silicon adatom on the mixed palladium–silicon termination of Fe2P-type Pd2Si(10-10), ideal cut, lowest-energy termination by DFT (r2SCAN) (remark: not checked against measurements; the crystal distorts easily, so it may depend on the cell) → magnitude of the imaginary frequency at the saddle point, across [001] 2.7 THz